An In atom (bonded to 6 O at 2.10 to 2.26 Å) (the higher in coupling of 2 such) in a-In–Ga–Zn–O with cation ratio In:Ga:Zn = 10:1:1 (non-defective cell, melt-quench realization 1) was studied in HSE06 on r2SCAN geometries (remark: such values missed their lab check, which had only other elements; a learned potential made the glass), where its quadrupole coupling constant C_Q of ¹¹⁵In equals 205 MHz.
Within r²SCAN, an In atom (neighbours O at 2.03, 2.08, 2.11, 2.12 and 2.31 Å; nearest metal In at 3.19 Å; 2.42 Å from the defect) at an O vacancy (charge +2; the missing O was bonded to 4 In; nearest metals In at 2.4 Å, In at 2.5 Å, In at 2.6 Å, In at 3.1 Å and In at 3.2 Å) in non-crystalline In-Ga oxide of metal composition In:Ga = 3:1 (remark: such values missed their lab check, which had only other elements; a learned potential made the glass; includes a lasting rearrangement of the glass) is found to have a quadrupole coupling constant C_Q of ¹¹⁵In of 230 MHz and a quadrupolar asymmetry of 0.10.
An In atom (bonded to 5 O; 3.71 Å from the defect) at an O vacancy (charge 0; the missing O was bonded to 2 In and 2 Zn; nearest metals In at 1.4 Å, Zn at 2.0 Å, Zn at 2.0 Å, Zn at 3.3 Å and Ga at 3.3 Å) in amorphous InGaZnO4 (cooled at 270 K/ps) was studied in r²SCAN (remark: such values missed their lab check, which had only other elements; a learned potential made the glass; the structure isn't a minimum in HSE06; includes a lasting rearrangement of the glass), where its quadrupole coupling constant C_Q of ¹¹⁵In equals -243 MHz and its quadrupolar asymmetry equals 0.28.
Within r²SCAN, an In atom (bonded to 5 O at 2.09 to 2.29 Å) in non-crystalline In-Zn oxide of metal composition In:Zn = 2:1 (non-defective cell, melt-quench realization 2) (remark: such values missed their lab check, which had only other elements; a learned potential made the glass) is found to have a quadrupole coupling constant C_Q of ¹¹⁵In of -110 MHz and a quadrupolar asymmetry of 0.34.
An In atom (bonded to 5 O; 2.66 Å from the defect) at interstitial H (charge -1; as a hydroxyl; nearest metals Ga at 2.5 Å, Ga at 2.6 Å, Ga at 2.6 Å, In at 2.7 Å and Ga at 3.4 Å) in a-In–Ga–Zn–O with cation ratio In:Ga:Zn = 1:2:1 was studied in r²SCAN (remark: such values missed their lab check, which had only other elements; a learned potential made the glass; metals trap two of the electrons, and in HSE06 such forms are almost never as stable as charge +1; includes a lasting rearrangement of the glass; the sign means little, as η is near 1), where its quadrupole coupling constant C_Q of ¹¹⁵In equals -142 MHz and its quadrupolar asymmetry equals 0.98.
An In atom (bonded to 5 O; 3.73 Å from the defect) at an O vacancy holding two H (charge +2; as one H on metal and a hydroxyl; the missing O was bonded to 4 In; nearest metals In at 2.0 Å, In at 2.3 Å, In at 2.4 Å, In at 3.0 Å and In at 3.7 Å) in amorphous In2O3 was studied in r²SCAN (remark: such values missed their lab check, which had only other elements; a learned potential made the glass; the sign means little, as η is near 1), where its quadrupole coupling constant C_Q of ¹¹⁵In equals 233 MHz and its quadrupolar asymmetry equals 0.91.
Within HSE06 on r2SCAN geometries, an In atom (bonded to 5 O; 2.94 Å from the defect) at interstitial H (charge +1; as a hydroxyl; nearest metals Ga at 2.4 Å, In at 2.6 Å, In at 2.9 Å, Zn at 3.0 Å and Ga at 3.1 Å) in a-In–Ga–Zn–O with cation ratio In:Ga:Zn = 2:3:1 (remark: such values missed their lab check, which had only other elements; a learned potential made the glass; includes a lasting rearrangement of the glass) is found to have a quadrupole coupling constant C_Q of ¹¹⁵In of 247 MHz.
An In atom (bonded to 5 O; 3.08 Å from the defect) at interstitial H (charge -1; as H on metal; nearest metals In at 1.9 Å, In at 2.0 Å, Ga at 2.6 Å, Ga at 3.1 Å and In at 3.1 Å) in a-In–Ga–Zn–O with cation ratio In:Ga:Zn = 2:2:1 was studied in HSE06 on r2SCAN geometries (remark: such values missed their lab check, which had only other elements; a learned potential made the glass; usually not the lowest form at this charge), where its quadrupole coupling constant C_Q of ¹¹⁵In equals 305 MHz.
Within r²SCAN, an In atom (bonded to 5 O; 3.97 Å from the defect) at an O vacancy holding two H (charge +2; as one H on metal and a hydroxyl; the missing O was bonded to 2 In, 1 Ga and 1 Zn; nearest metals In at 2.0 Å, In at 2.2 Å, Ga at 2.2 Å, Zn at 2.9 Å and Ga at 3.4 Å) in a-In–Ga–Zn–O with cation ratio In:Ga:Zn = 3:1:2 (remark: such values missed their lab check, which had only other elements; a learned potential made the glass) is found to have a quadrupole coupling constant C_Q of ¹¹⁵In of -221 MHz and a quadrupolar asymmetry of 0.40.
An In atom (bonded to 6 O at 2.11 to 2.33 Å) in amorphous In-Ga-Zn oxide (In:Ga:Zn = 5:1:3) (defect-free, quenched sample 4) was studied in LAK on r2SCAN geometries (remark: such values missed their lab check, which had only other elements; a learned potential made the glass), where its quadrupole coupling constant C_Q of ¹¹⁵In equals 220 MHz.
An In atom (with a share of the trapped electrons; neighbours O at 2.07, 2.13, 2.20 and 2.22 Å; nearest metal Ga at 2.99 Å; 1.97 Å from the defect) at an O vacancy (charge 0; the missing O was bonded to 3 In; nearest metals In at 1.8 Å, In at 2.0 Å, In at 2.0 Å, Ga at 3.2 Å and In at 3.6 Å) in non-crystalline In-Ga oxide of metal composition In:Ga = 1:1 was studied in LAK on r2SCAN geometries (remark: such values missed their lab check, which had only other elements; a learned potential made the glass), where its quadrupole coupling constant C_Q of ¹¹⁵In equals -210 MHz and its quadrupolar asymmetry equals 0.29.
An In atom (bonded to 5 O at 2.08 to 2.28 Å) in a-In–Ga–Zn–O with cation ratio In:Ga:Zn = 4:1:1 (non-defective cell, melt-quench realization 2) was studied in HSE06 on r2SCAN geometries (remark: such values missed their lab check, which had only other elements; a learned potential made the glass; the sign means little, as η is near 1), where its quadrupole coupling constant C_Q of ¹¹⁵In equals -169 MHz.
Within r²SCAN, an In atom (bonded to 5 O at 2.08 to 2.23 Å) in a-In–Ga–Zn–O with cation ratio In:Ga:Zn = 4:2:3 (non-defective cell, melt-quench realization 2) (remark: such values missed their lab check, which had only other elements; a learned potential made the glass) is found to have a quadrupole coupling constant C_Q of ¹¹⁵In of -91 MHz and a quadrupolar asymmetry of 0.77.
Within HSE06 on r2SCAN geometries, an In atom (bonded to 4 O and 1 H; to 5 O without the defect; 1.90 Å from the defect) at an O vacancy holding one H (charge +1; as H on metal; the missing O was bonded to 1 In and 3 Zn; nearest metals Zn at 1.9 Å, In at 1.9 Å, Zn at 2.1 Å, Zn at 2.6 Å and Zn at 3.3 Å) in non-crystalline In-Zn oxide of metal composition In:Zn = 1:1 (remark: such values missed their lab check, which had only other elements; a learned potential made the glass) is found to have a quadrupole coupling constant C_Q of ¹¹⁵In of 208 MHz.
Within r²SCAN, an In atom (bonded to 6 O; to 5 O without the defect; 2.94 Å from the defect) at an O vacancy holding two H (charge +2; as one H on metal and a hydroxyl; the missing O was bonded to 3 In; nearest metals In at 2.0 Å, In at 2.3 Å, In at 2.6 Å, In at 2.9 Å and In at 3.3 Å) in a-In–Ga–Zn–O with cation ratio In:Ga:Zn = 5:1:6 (remark: such values missed their lab check, which had only other elements; a learned potential made the glass) is found to have a quadrupole coupling constant C_Q of ¹¹⁵In of -196 MHz and a quadrupolar asymmetry of 0.34.
Within LAK on r2SCAN geometries, an In atom (bonded to 6 O; 3.95 Å from the defect) at an O vacancy (charge 0; the missing O was bonded to 2 Ga and 1 Zn; nearest metals Zn at 1.5 Å, Ga at 1.6 Å, Ga at 2.3 Å, Ga at 2.5 Å and Ga at 3.4 Å) in amorphous In-Ga-Zn oxide (In:Ga:Zn = 2:1:1) (remark: such values missed their lab check, which had only other elements; a learned potential made the glass) is found to have a quadrupole coupling constant C_Q of ¹¹⁵In of 298 MHz.
Within HSE06 on r2SCAN geometries, an In atom (bonded to 5 O at 2.11 to 2.38 Å) in a-In–Ga–Zn–O with cation ratio In:Ga:Zn = 2:1:2 (non-defective cell, melt-quench realization 4) (remark: such values missed their lab check, which had only other elements; a learned potential made the glass) is found to have a quadrupole coupling constant C_Q of ¹¹⁵In of -223 MHz.
An In atom (bonded to 5 O; to 4 O without the defect; 3.46 Å from the defect) at interstitial H (charge -1; as H on metal; nearest metals In at 1.9 Å, In at 2.0 Å, In at 2.4 Å, Ga at 2.7 Å and Ga at 3.2 Å) in non-crystalline In-Ga oxide of metal composition In:Ga = 2:1 was studied in LAK on r2SCAN geometries (remark: such values missed their lab check, which had only other elements; a learned potential made the glass; usually not the lowest form at this charge), where its quadrupole coupling constant C_Q of ¹¹⁵In equals -255 MHz.